r²SCAN run on a-InGaZnO (In:Ga:Zn = 2:1:1), In atom (bonded to 5 O at 2.06 to 2.17 Å), quenched structure 1, no defects (remark: such values missed their lab check, which had only other elements; a learned potential made the glass) finished: ¹¹⁵In NMR quadrupolar coupling parameter C_Q = -169 MHz, asymmetry parameter of the nuclear quadrupole interaction = 0.47
r²SCAN run on amorphous In-Ga oxide (In:Ga = 1:2), In atom (bonded to 5 O; 3.64 Å from the defect) at an O vacancy holding one H (charge +1; as H on metal; the missing O was bonded to 4 In; nearest metals In at 2.1 Å, In at 2.2 Å, In at 2.3 Å, Ga at 3.3 Å and In at 3.6 Å) (remark: such values missed their lab check, which had only other elements; a learned potential made the glass) finished: ¹¹⁵In NMR quadrupolar coupling parameter C_Q = 117 MHz, asymmetry parameter of the nuclear quadrupole interaction = 0.84
HSE06 on r2SCAN geometries run on low-density amorphous InGaZnO₄ (5.24 g/cm³), In atom (bonded to 5 O; 3.50 Å from the defect) at interstitial H (charge +1; as a hydroxyl; nearest metals Zn at 2.4 Å, In at 2.6 Å, Zn at 2.6 Å, Zn at 2.8 Å and In at 2.9 Å) (remark: such values missed their lab check, which had only other elements; a learned potential made the glass; the sign means little, as η is near 1) finished: ¹¹⁵In NMR quadrupolar coupling parameter C_Q = -227 MHz
r²SCAN run on a-InGaZnO (In:Ga:Zn = 5:1:6), In atom (with a share of the trapped electrons; neighbours O at 2.08, 2.24 and 2.26 Å; nearest metal In at 2.93 Å; 1.35 Å from the defect) at an O vacancy (charge 0; the missing O was bonded to 3 In; nearest metals In at 1.3 Å, In at 2.2 Å, In at 3.0 Å, Zn at 3.3 Å and In at 3.3 Å) (remark: such values missed their lab check, which had only other elements; a learned potential made the glass; includes a lasting rearrangement of the glass; the sign means little, as η is near 1) finished: ¹¹⁵In NMR quadrupolar coupling parameter C_Q = 315 MHz, asymmetry parameter of the nuclear quadrupole interaction = 0.94
r2SCAN with semicore states run on a-InGaZnO (In:Ga:Zn = 10:1:1), In atom (bonded to 6 O at 2.10 to 2.59 Å), quenched structure 2, no defects (remark: such values missed their lab check, which had only other elements; a learned potential made the glass) finished: ¹¹⁵In NMR quadrupolar coupling parameter C_Q = -259 MHz
HSE06 on r2SCAN geometries run on In₂O₃ in the amorphous state, In atom (bonded to 6 O; to 5 O without the defect; 3.14 Å from the defect) at an O vacancy (charge +2; the missing O was bonded to 4 In; nearest metals In at 1.9 Å, In at 2.3 Å, In at 2.6 Å, In at 2.8 Å and In at 3.0 Å) (remark: such values missed their lab check, which had only other elements; a learned potential made the glass) finished: ¹¹⁵In NMR quadrupolar coupling parameter C_Q = -223 MHz
HSE06 on r2SCAN geometries run on a-InGaZnO (In:Ga:Zn = 1:1:2), In atom (with a share of the trapped electrons; neighbours O at 2.14, 2.15 and 2.26 Å; nearest metal Zn at 2.53 Å; 2.33 Å from the defect) at an O vacancy holding one H (charge -1; as H on metal; the missing O was bonded to 1 In, 1 Ga and 2 Zn; nearest metals Zn at 2.1 Å, In at 2.3 Å, Zn at 2.3 Å, Ga at 2.5 Å and Ga at 3.4 Å) (remark: such values missed their lab check, which had only other elements; a learned potential made the glass; metals trap two of the electrons, and in HSE06 such forms are almost never as stable as charge +1; includes a lasting rearrangement of the glass) finished: ¹¹⁵In NMR quadrupolar coupling parameter C_Q = -339 MHz, asymmetry parameter of the nuclear quadrupole interaction = 0.41
LAK on r2SCAN geometries run on a-InGaZnO (In:Ga:Zn = 4:2:3), In atom (neighbours O at 2.10, 2.13, 2.14, 2.28 and 2.37 Å; H at 1.91 Å; nearest metal Ga at 3.04 Å; 1.91 Å from the defect) at an O vacancy holding one H (charge -1; as H on metal; the missing O was bonded to 3 In and 1 Zn; nearest metals In at 2.2 Å, In at 2.2 Å, Zn at 2.3 Å, In at 2.3 Å and Ga at 3.2 Å) (remark: such values missed their lab check, which had only other elements; a learned potential made the glass; it may ionize in a larger cell; metals trap two of the electrons, and in HSE06 such forms are almost never as stable as charge +1) finished: ¹¹⁵In NMR quadrupolar coupling parameter C_Q = 183 MHz, asymmetry parameter of the nuclear quadrupole interaction = 0.52
LAK on r2SCAN geometries run on a-InGaZnO (In:Ga:Zn = 1:3:2), In atom (bonded to 4 O and 1 H; to 5 O without the defect; 2.22 Å from the defect) at an O vacancy holding one H (charge +1; as H on metal; the missing O was bonded to 2 In and 1 Ga; nearest metals Ga at 1.8 Å, In at 2.1 Å, In at 2.2 Å, Ga at 3.1 Å and Ga at 3.2 Å) (remark: such values missed their lab check, which had only other elements; a learned potential made the glass) finished: ¹¹⁵In NMR quadrupolar coupling parameter C_Q = 361 MHz
HSE06 on r2SCAN geometries run on amorphous In-Ga-Zn oxide (In:Ga:Zn = 4:1:1), In atom (bonded to 6 O at 2.11 to 2.24 Å), defect-free, quenched sample 1 (remark: such values missed their lab check, which had only other elements; a learned potential made the glass) finished: ¹¹⁵In NMR quadrupolar coupling parameter C_Q = 132 MHz
HSE06 on r2SCAN geometries run on a-InGaZnO (In:Ga:Zn = 3:1:2), In atom (bonded to 6 O; to 5 O without the defect; 2.96 Å from the defect) at interstitial H (charge -1; as a hydroxyl; nearest metals In at 2.6 Å, In at 2.7 Å, In at 3.0 Å, In at 3.0 Å and In at 3.1 Å) (remark: such values missed their lab check, which had only other elements; a learned potential made the glass; the structure isn't a minimum in HSE06; it may ionize in a larger cell; metals trap two of the electrons, and in HSE06 such forms are almost never as stable as charge +1; includes a lasting rearrangement of the glass) finished: ¹¹⁵In NMR quadrupolar coupling parameter C_Q = 125 MHz
r²SCAN run on a-InGaZnO (In:Ga:Zn = 2:2:1), In atom (bonded to 6 O at 2.12 to 2.61 Å), quenched structure 1, no defects (remark: such values missed their lab check, which had only other elements; a learned potential made the glass) finished: ¹¹⁵In NMR quadrupolar coupling parameter C_Q = 317 MHz, asymmetry parameter of the nuclear quadrupole interaction = 0.34